First-principles data

1. MoCl5* → MoCl4* + Cl* on Mo(110) precovered with 23.2 B/nm², simulation cell of 1.12 nm² in the surface plane: r2SCAN+rVV10//rev-vdW-DF2 (remark: the same calculation in rev-vdW-DF2 missed its lab check on clean surfaces' barriers; an adsorbed state may be short-lived; the saddle is mainly another motion than the bond's breaking; further bonds break past the saddle) reverse activation barrier from the separately adsorbed products 3.48 eV